First-principles data

Within scalar-relativistic CCSD(T), a pair of neutral Ne and Hg atoms in vacuum (ΔE = E_pair − ΣE_atom, lowest electronic state identified) (remark: not checked against measurements) is found to have a pair interaction energy at an interatomic distance of 2 Å of 1.993 eV, a pair interaction energy at an interatomic distance of 2.2 Å of 0.996 eV, a pair interaction energy at an interatomic distance of 2.4 Å of 0.499 eV, a pair interaction energy at an interatomic distance of 2.6 Å of 0.246 eV, a pair interaction energy at an interatomic distance of 2.8 Å of 0.116 eV and a pair interaction energy at an interatomic distance of 3 Å of 0.050 eV.

Within BEEF-vdW on rev-vdW-DF2 geometries, an ordered monolayer of the phosphonic acid C12H11O3P (R-PO(OH)2 → RPO3H* + ½ H2, R = biphenyl-4-yl) on clean Ru(0001) (remark: this kind of calculation missed its lab check) is found to have a molecular areal density of lowest energy per molecule (candidates 3.17, 3.97 and 4.54) of 3.17 molecules/nm².

Within HSE06 ΔSCF, an O atom (bonded to 2 Hf at 1.91 to 1.92 Å with an angle of 146°; 2.7 Å into the amorphous HfO2 from the interface) in a stack of bilayer model 2 of a-HfO₂ on top of a-SiO₂ (remark: atoms' shifts narrowly missed their lab check; one small model of the interface) is found to have an oxygen 1s binding energy minus its average over the interior of the amorphous HfO₂ layer of -0.40 eV.

Within PBEsol on rescaled r2SCAN geometries, a free-standing (100) slab, 0.63 nm thick, of W in Im-3m (4-atomic-layer-thick film) (remark: functionals differ widely on its moments) is found to have a maximum atomic magnetic moment of 0.00 Bohr magnetons.

Within ωB97M-V/SMD//B3LYP-D4, the first TS in the Si-N bond-breaking reaction of HF₂⁻(aq) with the SiCN model cluster Si(CH₃)(OH)₂-NHSiH₃ (3 further explicit waters, etchant at 1 mol/L, associative path; at this point: Si-F forms) is found to have a WBI(Si–N_leaving) of 0.50, an IAO charge on the central Si atom of 1.77 e, a q_IAO(leaving N) of -0.96 e and a WBI of the forming Si–F bond of 0.15.

An O atom (bonded to 2 Ga and 1 Zn; 3.98 Å from the defect) at interstitial H (charge -1; as a hydroxyl; nearest metals Ga at 2.2 Å, Ga at 2.3 Å, Ga at 2.6 Å, Zn at 2.7 Å and Ga at 2.8 Å) in amorphous phase of InGaZnO₄ (270 K/ps quench) was studied in r²SCAN (remark: not checked against measurements; a learned potential made the glass; metals trap two of the electrons, and in HSE06 such forms are almost never as stable as charge +1; includes a lasting rearrangement of the glass; without the cell's charged background, about 0.2 eV higher per unit of positive charge; with the core hole its sign may differ), where its initial-state ΔBE(O 1s) vs. the O mean in the defect-free film equals 0.08 eV and its initial-state chemical shift of the O 1s XPS binding energy from the same atom's defect-free value equals 0.07 eV.

Within PBEsol ΔSCF on r2SCAN+rVV10 geometries, an F atom (bonded to Hf of the surface; accepting an H bond from O) of reacted NF3 (split into FN (on O) and 2 × F (on Hf)) on hydroxylated monoclinic HfO₂(-111) surface (2.3 terminal OH/nm², 2.3 bridging OH/nm²) (0.76 nm⁻² coverage) (remark: its lab check passed, but had no case like this; other products may be lower) is found to have a F 1s binding energy (referenced to the vacuum level of the adsorbate-free surface, calibrated to one measured line) of 688.68 eV.

Within r2SCAN+rVV10//rev-vdW-DF2, VZn₃ in Pm-3m (remark: not checked against measurements) is found to have a formation energy from the elements of -0.10 eV per atom.

Within harmonic transition-state theory on RPBE//rev-vdW-DF2, the reaction H2* → 2 H* on Ru/Si-terminated CsCl-type RuSi(110) is found to have a log10 of the forward rate constant in s⁻¹ at 200 °C of 12.6, a log10 of the forward rate constant in s⁻¹ at 300 °C of 12.7, a log10 of the forward rate constant in s⁻¹ at 400 °C of 12.8, a log10 of the backward rate constant in site⁻¹ s⁻¹ at 300 °C and unit coverages of 11.6 and a log10 of the reactive sticking probability at 300 °C of -1.3.

Within ωB97M-V//r2SCAN+rVV10, the reaction HfCl* + 3 F* → Hf vacancy + HfF3Cl(g) at a top Hf atom (originally bonded to 6 F) on HfF₄ in amorphous form (surface area of 1.39 nm² per cell) (remark: not checked against measurements; one site of one small amorphous model) is found to have an E_des of the etch product of 3.06 eV.

The I1-type BSF on (0001) in Zr in P6₃/mmc was studied in RPBE on r2SCAN geometries (remark: not checked against measurements), where its fault energy per unit area equals 150 mJ/m².

an isolated pair of neutral As and In atoms (lowest electronic state found, classical scattering by the repulsive part of the potential, As striking In at rest, by laboratory energy) was studied in scalar-relativistic r2SCAN (remark: not checked against measurements), where its Sn(E = 165 eV) equals 358 eV Å², its Sn(E = 496 eV) equals 696 eV Å², its Sn(E = 1653 eV) equals 1310 eV Å² and its Sn(E = 4958 eV) equals 2050 eV Å².

the protolytic elimination of HCl from CuCl + CH₃OH to form Cu(CH₃O) in the gas phase was studied in ωB97X-D3(BJ), where its Cu–O internuclear separation for the new bond in the first-listed product equals 1.79 angstrom, its first-product Mayer bond order for the newly created Cu–O bond equals 0.86, its partial atomic charge (Hirshfeld) on Cu in product 1 equals 0.42 e, its length of the newly formed H–Cl bond in the second product equals 1.28 angstrom and its BO_Mayer(H–Cl) of the new bond in product 2 equals 0.99.

polar orthorhombic (Pca21) Hf0.5Zr0.5O2 with Ti on 3.12% of the cation sites (stress-free, one quasi-random Zr16Hf15TiO64 cell, uniform polarization reversal with the polar and spacer layers swapping roles) was studied in HSE06 on r2SCAN+rVV10 geometries (remark: not checked against measurements; may be too low, as this method's own top may lie elsewhere; another path to the same state is lower), where its polarization switching barrier equals 40.0 meV per formula unit.

the reaction TiCpCl3* + SiCl3* → TiCpCl2* + SiCl4* on Si-terminated TiSi(210) (axes b < c < a) was studied in harmonic transition-state theory on optB88-vdW//rev-vdW-DF2 (remark: the same calculation in rev-vdW-DF2 missed its lab check on barriers), where its 200 °C forward rate constant per site at unit coverages, log10(k/s⁻¹) equals -0.4, its 300 °C forward rate constant per site at unit coverages, log10(k/s⁻¹) equals 2.1, its 400 °C forward rate constant per site at unit coverages, log10(k/s⁻¹) equals 3.8 and its log10 of the backward rate constant in site⁻¹ s⁻¹ at 300 °C and unit coverages equals 13.1.

Within harmonic transition-state theory on rev-vdW-DF2, Ti(NH)Br(a) → TiBr(a) + NH(a), TiN(100), N/Ti termination (remark: this method missed its lab check on barriers; the saddle has no imaginary mode on a rigid slab) is found to have a log10 of the forward rate constant in s⁻¹ at 200 °C of -15.5, a log10 of the forward rate constant in s⁻¹ at 300 °C of -10.6, a log10 of the forward rate constant in s⁻¹ at 400 °C of -7.1 and a log10 of the backward rate constant in site⁻¹ s⁻¹ at 300 °C and unit coverages of 10.6.

CsCl-type LiTl (r²SCAN geometry) was studied in r2SCAN with spin–orbit coupling + Boltzmann transport with a constant mean free path (remark: the same calculation in r2SCAN missed its lab check), where its apparent carrier concentration from the magnitude of the mean Hall coefficient at 295 K equals 19.3 ×10²² cm⁻³ and its Hall-effect mobility at 295 K per nm of carrier mean free path equals 0.298 cm² V⁻¹ s⁻¹.

Within r2SCAN+rVV10, isolated Cs atom on a suspended pristine 1T-HfS₂ monolayer (at the saddle point for penetration through the sheet) is found to have an atom-to-midplane distance of the sheet of 0.20 angstrom, a net atomic charge of Cs from Bader analysis of 0.71 e, a shortest Cs–Hf interatomic distance of 2.89 angstrom, a shortest Cs–S interatomic distance of 2.91 angstrom and a deformation energy of the sheet of 6.01 eV.

Within ωB97M-V/SMD//B3LYP-D4, the aqueous cleavage of the Ti-N bond of Ti(OH)3-NHTi(OH)3 (a cluster model of the oxidised surface of a nitride of Ti) by two HF (via initial addition of the incoming ligand to the metal, 1 M etchant as a preformed complex, 3 added explicit waters) (remark: this method missed its lab check; includes the metal's uptake of water; the metal may hold too few waters; forms with a further bridge, which can be much lower, were left out) is found to have a ΔEel(separated reactants → reactant complex) of -120.5 kJ mol⁻¹, an Eel(TS1) − Eel(separated reactants) for Ti–F bond formation with H transfer of -108.2 kJ mol⁻¹, a ΔE_elec(separated reactants → IM1, bond unbroken, new metal-bound group other than H2O) of -159.4 kJ mol⁻¹, an electronic energy of TS2 (Ti–F bond formation) relative to separated reactants of -148.7 kJ mol⁻¹, an electronic energy, with respect to the isolated reactants, of the second intermediate with the bond unbroken and a new group other than H2O bound to the metal centre of -187.1 kJ mol⁻¹ and an electronic energy of the post-reaction complex with respect to the separated reactants of -222.8 kJ mol⁻¹.

Within HSE06 ΔSCF on r2SCAN+rVV10 geometries, a surface N atom (bonded to H and Al, and to Hf of the adsorbate; accepting an H bond from N; level with the adsorbate-free surface's top heavy atom) beside the adsorbed product of the step N-H* + Hf(NMe2)4 → N-Hf(NMe2)3* + HNMe2 on AlN(10-10) with one NH₂ adsorbed at each top-layer Al site and one H at each top-layer N site (1.08 nm⁻² coverage) (remark: its lab check passed, but had no case like this; the product may have lower forms) is found to have a N 1s binding energy (referenced to the vacuum level of the adsorbate-free surface, calibrated to one measured line) of 400.15 eV and a N 1s binding energy shift relative to the substrate peak of -0.79 eV.

The reaction Si-O + H2O → Si-OH + H-O of one molecule with one Si-O bond in porous organosilicate glass (SiCOH) with a CH3:Si ratio of 2:3 (Si₂₇C₁₈O₄₅H₅₄ model) (site-averaged over 3 representative bonds) was studied in PBE0-D3(BJ) on r2SCAN+rVV10 geometries (remark: barely checked against measurements; the glass is a bond-switching model; probably about 0.2 eV too low, to judge by coupled cluster on molecules), where its energy of the activated complex relative to the free gas and the bare glass equals 1.46 eV and its ETS − E(lowest state of the molecule beside the bond) equals 1.79 eV.

An O atom (bonded to 4 In at 2.07 to 2.54 Å) in amorphous 3:1:2 indium-gallium-zinc oxide (quenched, defect-free, sample ID 2) was studied in r2SCAN with semicore states (remark: such values missed their lab check; a learned potential made the glass), where its oxygen-17 quadrupolar coupling C_Q equals 3.17 MHz.

Within rev-vdW-DF2, the reaction Rh(acac)(cod)* → Rh(CH3C(O)CHC(CH2)O)(cod)* + H* on Rh(211) (acac: acetylacetonate, cod: 1,5-cyclooctadiene) is found to have a C-H separation at the saddle point for the dissociating bond of 1.44 angstrom, a ν_imag of the transition state (magnitude, slab frozen) of 747 cm-1, a Bader charge on the adsorbate in the transition state (net) of -0.32 e and a ΔZPE‡ (forward) of -0.11 eV.

Within unimolecular rate theory on ωB97M-V//PBE0-D3(BJ), gaseous Ir(acac)(CO)2 (10 Pa in 100 Pa of N2, acac: acetylacetonate) (remark: this method missed its lab check on main-group rates) is found to have a log10(k_max / s⁻¹) for total one-step unimolecular decomposition at 100 °C, with k_max an upper bound of -19.8, a log10(k_max / s⁻¹) for total one-step unimolecular decomposition at 200 °C, with k_max an upper bound of -11.7, a log10(k_max / s⁻¹) for total one-step unimolecular decomposition at 300 °C, with k_max an upper bound of -6.4, a log10(k_max / s⁻¹) for total one-step unimolecular decomposition at 400 °C, with k_max an upper bound of -2.7 and a temperature at which the upper bound on the total single-step unimolecular decomposition rate constant reaches 0.01 s⁻¹ of 425 °C.

The removal of one surface atom as SiF(g) on (0001)-oriented 4H-SiC bearing a single OH on every first-layer Si, following ligand exchange of OH for F at an areal density of 12.2 × 10¹⁴ cm⁻² (surface area of 0.98 nm² per cell) was studied in RPBE//r2SCAN+rVV10 (remark: not checked against measurements; a rebuilt layer, which a real surface needn't reach; an upper bound; on the hexagonally stacked one of this polytype's two terraces; the starting surface has a lower form), where its minimum removal energy over the sites sampled, any ligands coming from the surface equals 8.35 eV.

Within HSE, orthorhombic Pca2_1 ZrO₂ with Gd and Ti on 6.25% and 3.12% of the cation sites and compensating V_O on 1.56% of the O sites (stress-free, one Zr₂₉Gd₂TiO₆₃ SQS, monodomain, 1 = long axis, 3 = polarization direction with fluorite as the nonpolar reference) (remark: not checked against measurements) is found to have a clamped-film piezoelectric coefficient d33,f along c of -5.56 pm/V.

Within HSE06 (relaxed in HSE06) + transition-state theory with r2SCAN prefactors, an O vacancy in amorphous In-Ga oxide (In:Ga = 1:1) (180-atom sample no. 2) (remark: a learned potential made the glass; not checked against measurements; corrected for the glass's own relaxation) is found to have a log D (base 10, D in cm²/s) at 100 °C with EF pinned at the CBM and trapping in the 0 charge state of -17.1, a log D (base 10, D in cm²/s) at 200 °C with EF pinned at the CBM and trapping in the 0 charge state of -13.8, a log D (base 10, D in cm²/s) at 300 °C with EF pinned at the CBM and trapping in the 0 charge state of -11.7 and a log D (base 10, D in cm²/s) at 400 °C with EF pinned at the CBM and trapping in the 0 charge state of -10.3.

aqueous [VF(OH)(H2O)4]⁺ (octahedral, triplet) was studied in B3LYP-D4/C-PCM with 12 explicit outer waters, where its mean V–F bond distance equals 1.880 angstrom, its mean V–O(hydroxo) distance equals 1.904 angstrom, its average V–Ow bond distance equals 2.098 angstrom, its total number of HBs donated to the outer solvating waters equals 9 and its nHB accepted from outer-shell waters equals 4.

Within transition-state theory on r2SCAN+rVV10, one CO2 molecule in borophosphosilicate glass with three B and two P to 14 Si (modelled as Si28B6P4O75) (at one cell's bottleneck, in a ring of 5 Si, 1 B, 1 P and 7 O atoms, centred 2.19 Å from the nearest atom of the undisturbed glass, closest contact O to B 2.41 Å) (remark: not checked against measurements; the glass is a bond-switching model; uncertain by an order of magnitude or more; a real film may be far more permeable) is found to have a log₁₀[P/(mol m⁻¹ s⁻¹ Pa⁻¹)] (that cell, dilute gas, 200 °C) of -21.1, a log₁₀[P/(mol m⁻¹ s⁻¹ Pa⁻¹)] (that cell, dilute gas, 400 °C) of -19.5 and a log₁₀[P/(mol m⁻¹ s⁻¹ Pa⁻¹)] (that cell, dilute gas, 900 °C) of -17.8.

An O atom (bonded to 3 In and 1 Zn; 3.03 Å from the defect) at an O vacancy holding one H (charge +1; as H on metal; the missing O was bonded to 3 In and 1 Zn; nearest metals In at 1.9 Å, Zn at 2.0 Å, In at 2.5 Å, In at 3.1 Å and Zn at 3.5 Å) in amorphous 4:2:3 indium-gallium-zinc oxide was studied in r²SCAN (remark: such values missed their lab check; a learned potential made the glass), where its oxygen-17 quadrupolar coupling C_Q equals -3.51 MHz and its asymmetry parameter η of the electric field gradient tensor equals 0.71.

interstitial H in the Si₃N₄/Si(001) interface region (host a-Si₃N₄, depth from interface 1: 1.5 Å, bonded neighbors: 1 N at q = +1, 1 Si at q = -1) was studied in HSE (remark: one site in one model; this method missed its lab check), where its Fermi energy relative to the Si VBM at which charge states +1 and -1 are equally stable equals 0.92 eV, its EC − Et (+1/-1, Si) equals 0.20 eV, its (+1/-1) charge transition level above the VBM of amorphous Si₃N₄ equals 2.40 eV and its Ec − E(+1/-1), amorphous Si₃N₄ equals 2.05 eV.

Within LAK with a full core hole on r2SCAN geometries, an O atom (neighbours Ga at 1.85 Å (which has 4 O), Zn at 1.92 Å (4 O), Zn at 1.93 Å (4 O)) in amorphous In-Ga-Zn oxide (In:Ga:Zn = 1:3:2) (defect-free, quenched sample 2, 1 eV broadening, energy scale calibrated to ZnO's measured peak) (remark: such values missed their lab check; a learned potential made the glass) is found to have an O K-edge absorption threshold (taken at a cross-section of 0.25 Mb) of 531.81 eV, an O K-edge XAS centroid (528–548 eV) of 538.63 eV, a position of the 1st of 3 absorption peaks at the O K edge of 534.2 eV, a photon energy of O K-edge absorption peak 2 of 3 of 539.1 eV and a photon energy at the 3rd of 3 O K-edge absorption maxima of 543.4 eV.